Formula; Symmetry; Method; Heat of formation [eV atom⁻¹]
orthorhombic lutetium oxyhydroxide; Pmn2_1; hybrid DFT (HSE06); -2.67